First-principles data

HSE06+D3 gives C22H17N (C2) (at p = 4 GPa) a longest H bond length in the first coordination shell of 1.080 Å and a volume change of -16.39 %.
r2SCAN+D3(BJ) predicts that orthorhombic benzene (C6H6) (biaxially strained by +2.25% in the (010) plane) has a longest H bond length in the first coordination shell of 1.084 Å and an εzz (z normal to the (010) plane) of -2.162 %.
rVV10 gives C5H7N11O6 (P-1) (at p = 3 GPa) a longest H bond length in the first coordination shell of 1.079 Å and a volume change of -10.54 %.
r2SCAN+D3(BJ) gives C14H4Te12 (P-1) (at p = 3 GPa) a longest H bond length in the first coordination shell of 1.086 Å and a volume change of -13.08 %.